Computed values

Calculations on tetragonal IrTi (+0.8% uniaxial strain along [110]) with LDA yield a density of states within about 0.2 eV of the Fermi energy of 1.019 states/eV per atom, a Fermi velocity averaged over the Fermi surface of 4.174 10⁵ m/s, a strain energy Es of 0.668 meV atom⁻¹ and a σ (uniaxial, tension positive) of 1.629 GPa.
Calculations on Pu2Rh2In in P4/mbm with PBEsol+D3(BJ) yield a density of states within about 0.2 eV of the Fermi energy of 2.713 states/eV per atom, a spin polarization near EF of 82.66 % and a largest on-site spin moment of 4.570 Bohr magnetons.
With OFR2, we obtain for Ni2CuSn in Fm-3m (at 4 GPa) a density of states within about 0.2 eV of the Fermi energy of 0.521 states/eV per atom and a Fermi velocity averaged over the Fermi surface of 6.389 10⁵ m/s.
With rev-vdW-DF2, we obtain for Cu5Ta in P4/mmm, No. 123 a density of states within about 0.2 eV of the Fermi energy of 0.494 states/eV per atom.
With PBEsol, we obtain for AlPtZr in P-62m, No. 189 (-1% uniaxial strain along [1-100]) (remark: doubtful: the average over energy may be far from the value at the Fermi level itself, and can even change the other way) a density of states within about 0.2 eV of the Fermi energy of 0.639 states/eV per atom.
Calculations on CrS in P63/mmc, No. 194 with LDA (remark: not the ground state; doubtful: it relaxed to a cell whose proportions differ from the given one's by over 8%) yield a density of states within about 0.2 eV of the Fermi energy of 1.277 states/eV per atom, a Fermi velocity averaged over the Fermi surface of 2.709 10⁵ m/s and a largest on-site spin moment of 0.000 Bohr magnetons. When CrS (C2/c) is measured, the ordered moment is 3.4 μB (for Cr, 77 K).
With PBEsol, we obtain for GaAuPdPt in P4mm, No. 99 a density of states within about 0.2 eV of the Fermi energy of 0.284 states/eV per atom, a Fermi velocity averaged over the Fermi surface of 8.583 10⁵ m/s, a Hill-averaged shear modulus GH of 48.61 GPa, a polycrystalline Young's modulus (Hill) of 134.6 GPa, a c11 of 253.1 GPa and a c12 of 153.8 GPa.
Calculations on V2NbGe6 in C222, No. 21 (-2.25% biaxial strain in the (010) plane) with optB88-vdW yield a density of states within about 0.2 eV of the Fermi energy of 0.529 states/eV per atom.
Calculations on WSc2 in I4/mmm, No. 139 (on the lattice of U2W) with HSE06 yield a density of states within about 0.2 eV of the Fermi energy of 0.959 states/eV per atom and a Fermi velocity averaged over the Fermi surface of 3.201 10⁵ m/s.
With WC, we obtain for Zr2O in P42/mnm a density of states within about 0.2 eV of the Fermi energy of 0.520 states/eV per atom.
Calculations on Mo2NbS3Se3 in P3m1, No. 156 with SCAN yield a density of states within about 0.2 eV of the Fermi energy of 0.297 states/eV per atom.
With LDA+U, we obtain for NiLaO3 in P4/mbm, No. 127 a density of states within about 0.2 eV of the Fermi energy of 0.144 states/eV per atom, a spin polarization near EF of 100 % and a largest on-site spin moment of 1.159 Bohr magnetons.
With r²SCAN, we obtain for Ce2N2Cl5 in Cmmm, No. 65 a density of states within about 0.2 eV of the Fermi energy of 1.180 states/eV per atom.
With LDA, we obtain for PdRhTi6 in Pm-3, No. 200 a density of states within about 0.2 eV of the Fermi energy of 1.383 states/eV per atom.
With HSE06, we obtain for Sb in Im-3m (at 4 GPa) a density of states within about 0.2 eV of the Fermi energy of 0.501 states/eV per atom and a Fermi velocity averaged over the Fermi surface of 17.36 10⁵ m/s.
Calculations on Sc4S3 in Cmmm, No. 65 (+2.25% shear strain between [010] and [100]) with r²SCAN yield a density of states within about 0.2 eV of the Fermi energy of 0.488 states/eV per atom, a strain energy Es of 1.253 meV atom⁻¹ and a shear stress component of 0.933 GPa.
Calculations on Mg4Ir3 in R-3m, No. 166 (on the lattice of Ir3In4) with r²SCAN yield a density of states within about 0.2 eV of the Fermi energy of 0.854 states/eV per atom.
With SOGGA, we obtain for Sn2Pd2YCa in P-3m1, No. 164 a density of states within about 0.2 eV of the Fermi energy of 0.430 states/eV per atom.
With HISS, we obtain for TaAl2N3O in Immm, No. 71 a density of states within about 0.2 eV of the Fermi energy of 0.037 states/eV per atom.
With AM05, we obtain for Ti2AuAg in Pmm2 a density of states within about 0.2 eV of the Fermi energy of 1.151 states/eV per atom, a Fermi velocity averaged over the Fermi surface of 2.570 10⁵ m/s, a spin polarization near EF of 5.37 % and a largest on-site spin moment of 0.707 Bohr magnetons.
Calculations on GaNiHf in P-62m, No. 189 (+3% biaxial strain in the (0001) plane) with rev-vdW-DF2 yield a density of states within about 0.2 eV of the Fermi energy of 0.480 states/eV per atom.
With WC, we obtain for cubic SnNb3 (+3% biaxial strain in the (001) plane) a density of states within about 0.2 eV of the Fermi energy of 1.223 states/eV per atom.
With PBEsol, we obtain for InGeSb in R3m, No. 160 a density of states within about 0.2 eV of the Fermi energy of 0.427 states/eV per atom.
Calculations on SnCuHf in P63/mmc, No. 194 with PBEsol (remark: doubtful: the k-mesh, or the interpolation on it, may be too coarse) yield a density of states within about 0.2 eV of the Fermi energy of 0.347 states/eV per atom.
Calculations on Pt2NbSe4Te2 in Cm, No. 8 (-1% uniaxial strain along [010]) with EV93 yield a density of states within about 0.2 eV of the Fermi energy of 0.462 states/eV per atom.
Calculations on Nb2MoC in Cmcm, No. 63 (on the lattice of MoCr2C) with LDA yield a density of states within about 0.2 eV of the Fermi energy of 0.441 states/eV per atom.
Calculations on CoRu2Mo in Pmm2, No. 25 with SOGGA yield a density of states within about 0.2 eV of the Fermi energy of 0.849 states/eV per atom.
Calculations on ordered Ge1.5Si1.5C2 in R3m, No. 160 with GFN1-xTB (tight binding) (remark: doubtful: it relaxed to a cell whose proportions differ from the given one's by over 8%) yield a density of states within about 0.2 eV of the Fermi energy of 0.298 states/eV per atom.
With r²SCAN, we obtain for CrRh3 in Pm-3m (+2% biaxial strain in the (001) plane, other dimensions held) a density of states within about 0.2 eV of the Fermi energy of 1.073 states/eV per atom, a Fermi velocity averaged over the Fermi surface of 4.762 10⁵ m/s, a spin polarization near EF of 23.49 % and a largest on-site spin moment of 2.817 Bohr magnetons.
With LDA, we obtain for Ga2ScY5O2 in Amm2, No. 38 a density of states within about 0.2 eV of the Fermi energy of 0.722 states/eV per atom.
Calculations on PbTi3O in Pm-3m, No. 221 (on the lattice of Ti3SnO) with MS-B86bl yield a density of states within about 0.2 eV of the Fermi energy of 0.811 states/eV per atom, a spin polarization near EF of -12.99 % and a largest on-site spin moment of 0.797 Bohr magnetons.
Calculations on Bi5Zr3In in P6/mmm, No. 191 with PBEsol (remark: doubtful) yield a density of states within about 0.2 eV of the Fermi energy of 0.660 states/eV per atom.